{"formula": "the reaction IrCp(CO)2* + O* → Ir(CO)2* + cyclo[CH(O)CHCHCHCH]* on Ir(111) precovered with 5.0 O per nm²", "case": "1.61 nm² cell", "xc": "harmonic transition-state theory on rev-vdW-DF2", "remark": "this method missed its lab check on clean surfaces' barriers; an adsorbate's ring lies on the surface, and has nearly left its metal; the barrier may be too low, as DFT didn't follow the whole path; DFT didn't follow the whole path; may be too fast, as any rise to the separated fragments isn't counted", "log10 of the forward rate coefficient in s⁻¹ per surface site at 200 °C, for unit coverages of the reactants": -0.9, "log10 of the forward rate coefficient in s⁻¹ per surface site at 300 °C, for unit coverages of the reactants": 1.7, "log10 of the forward rate coefficient in s⁻¹ per surface site at 400 °C, for unit coverages of the reactants": 3.5}
{"formula": "Pb_Al at the Σ7 (321)[1̄11] STGB in fcc Al", "case": "one lead atom for every 0.30 nm² of grain boundary, elongated normal to it at 0 K with transverse dimensions constrained, 52-site bicrystal of least width 4.9 Å, boundaries separated by 14 Å, strain based on the clean bicrystal's length, positive values tensile", "xc": "RPBE", "remark": "not fully relaxed", "tensile stress at 21% strain [GPa]": 3.6, "tensile stress at 24% strain [GPa]": 3.4}
{"formula": "Al-doped InAs (F-43m, 5.6×10²⁰ cm⁻³, 3.12% of In sites substituted)", "case": "neutral dopant repeated periodically, cell clamped at the dopant-free r2SCAN+rVV10 lattice, SO coupling ignored", "xc": "LAK on r²SCAN geometries", "remark": "not checked against measurements", "ΔEV on doping (host-core aligned) [eV]": -0.018, "spectral weight PKm(k) of the valence band edge state [%]": 99, "projection of the VBM state onto Al [%]": 0.3, "ΔEC on doping (host-core aligned) [eV]": 0.006, "band-unfolding weight of the CBM state [%]": 100, "percentage contribution of aluminum to the conduction band minimum (CBM) [%]": 1.1}
{"formula": "alpha-Al₂O₃", "case": "Ru on the Al site, charge 0, spin 1/2, about C3 symmetry, nucleus: Ru with 6 O at 2.00 to 2.03 Å, part of the defect and with the most spin", "xc": "r²SCAN on HSE06 geometries", "∫(ρ↑ − ρ↓) dV over the atom's Voronoi cell [electrons]": 0.811}